Calculated properties

| Formula | System | Theory | Remark | Result |
|---|---|---|---|---|
| the reaction SiBrN(CH3)2* → N(CH3)2* + SiBr* on Si-terminated Mo3Si(110) | - | r2SCAN+rVV10//rev-vdW-DF2 | not checked against measurements | reaction energy with each species adsorbed separately 0.32 eV |
| reaction Co(EtCp)2* → Co(EtCp)* + (EtCp)* on Al/Co-terminated CoAl(110) | - | RPBE//rev-vdW-DF2 | this method puts whole depositions too far uphill | reaction energy with each species adsorbed separately -1.24 eV |
| SiClF₃(ads) → SiF₃(ads) + Cl(ads) on Ni-terminated δ-Ni₂Si(100) (axes b < a < c) | - | rev-vdW-DF2 | not checked against measurements | reaction energy with each species adsorbed separately -0.93 eV |
| decomposition of adsorbed Ir(CH₂CHCH₂)(CO) to adsorbed Ir(CO) and adsorbed CH₂CHCH₂ on the Ir(111) surface | - | optB88-vdW//rev-vdW-DF2 | this method puts whole depositions too far uphill | reaction energy with each species adsorbed separately 0.28 eV |
| CH₃NHC* → CH₃NC* + H* on Ru(0001) | - | RPBE//rev-vdW-DF2 | not checked against measurements | reaction energy with each species adsorbed separately 0.15 eV |
| AlN(0001) slab in which three of every four top aluminum atoms carry NH₂ and the fourth carries NH₃ | reaction N-H* + Ru(PhEt)(Et-chd) → N-Ru(PhEt)(Et-chd·H)* (Ru(PhEt)(Et-chd) = (1-ethyl-1,4-cyclohexadiene)(ethylbenzene)ruthenium), 1.00 nm² supercell | rev-vdW-DF2//r2SCAN+rVV10 | not checked against measurements; includes a surface proton's move; the polar slab has an unscreened field | reaction energy with the products still adsorbed, referenced to the separated reactants 1.76 eV |
| aminated m-HfO₂(001) with 3.8 bridging NH₂ and 3.8 bridging OH per nm² | etch step *Hf + *OH + HI(g) → *Hf-I + H2O(g) (HI turning OH into H2O), 1.06 nm² surface cell | r2SCAN+rVV10 | not checked against measurements; other bonds change too; the surface is metastable, as it has a lower form | reaction energy ΔE = E(separated products) − E(separated reactants) 0.88 eV; ΔE_rxn (separated reactants → adsorbed products, before desorption) -1.53 eV; ΔE_des of the gaseous product 2.40 eV |
| Rh(111) with 1.0 Br per nm² on its terrace | etch step *RhBr2 + *Br → RhBr3(g) (the Rh is an adatom, and takes Br from the terrace), 0.99 nm² cell | RPBE//r2SCAN+rVV10 | not checked against measurements; its electronic state is in doubt; r2SCAN+rVV10's magnetism here may be an artefact; the product is barely a minimum | energy change of the surface reaction up to the adsorbed products, without desorption 0.26 eV |